Computed values

formula & system & theory & minimum Rh-Rh bond length between adsorbate and surface [angstrom] & minimum adsorbate–surface C–Rh distance [angstrom] & d(Rh–N) in the adsorbate [angstrom] & maximum C-N bond length within the adsorbate [angstrom] & maximum Rh-C bond length within the adsorbate [angstrom] & C–C bond length in the adsorbate [angstrom] \\
\hline
Rh(Me-amd)(CO)2 adsorbed on Rh(111) precovered with 5.7 NH per nm² & 1.57 nm² cell, Me-amd: N,N'-dimethylacetamidinate & rev-vdW-DF2 & 2.60 & 1.92 & 2.10 & 1.45 & 2.54 & 1.50 \\